DFT results

- As2OS2 (P-1), (10-1) surface: r²SCAN+rVV10 surface formation energy 0.18 J/m²
- CaAu6Bi2 (P3m1), (10-11) slab: r²SCAN+rVV10 surface formation energy 1.02 J/m²
- K2TeSe3 (P2_1/c), (001) slab: r²SCAN+rVV10 surface formation energy 0.20 J/m²
- L12 TiAl3, (111) slab: r2SCAN surface formation energy 1.07 J/m²
- Mn3CoB4 (Pm), (20-1) slab: r2SCAN surface formation energy 2.61 J/m²
- LaMg3Ga2 (C2/m), (11-2) slab: r2SCAN surface formation energy 0.97 J/m²
- NaGeTe2 (P-1), (011) surface: r2SCAN surface formation energy 0.20 J/m²
- MoSeS (R3m), (11-20) slab: r²SCAN+D4 surface formation energy 1.43 J/m²